First-principles data

Compound, Method, Shortest distance across the interface [Å], Dipole-induced potential shift at the interface [eV]
film of Pt(111) on MgWO₄(010), r2SCAN+rVV10, 2.28, 1.28
Fm-3m Ir(100) on Fm-3m NaCl(100), r2SCAN+rVV10, 2.65, 2.52
"film of NiAl(110) on InGaO₃(0001), lattice match 2", r2SCAN+rVV10, 1.78, -0.966
"film of Ba₂Nb₅O₉(001) on BaSnO₃(100), lattice match 2", r2SCAN+rVV10, 2.51, -1.55
P63/mmc Ti(10-10) on P-3m1 BaMg2Sb2(10-11), r2SCAN+rVV10, 2.78, 1.20
film of hexagonal Co(0001) on MgBr₂(0001), r2SCAN+rVV10, 2.93, 1.38
film of β-W(100) on SnTe(100), r2SCAN+rVV10, 2.73, 0.858
film of RuO₂(100) on CaF₂(110), r2SCAN+rVV10, 2.02, 1.95
film of Cd(0001) on MgSiN₂(010), r2SCAN+rVV10, 2.27, 0.360
film of TaSb₂(001) on In₂O₃(110), r2SCAN+rVV10, 1.85, -0.152
film of cubic TaN(100) on MgF₂(100), r2SCAN+rVV10, 2.12, -0.499
"film of IrO₂(100) on Li₂Te(110), lattice match 2", r2SCAN+rVV10, 1.80, 1.61
film of Y₃Ge₄(001) on AlP(110), r2SCAN+rVV10, 2.52, -1.56
film of Ru₄Si₃(001) on AlGaN₂(010) [wurtzite (10-10)], r2SCAN+rVV10, 1.81, 0.216
film of Al(110) on BaSiF₆(112̄0), r2SCAN+rVV10, 2.25, 0.793
film of Pt(111) on Li₂Se(111), r2SCAN+rVV10, 2.46, 3.07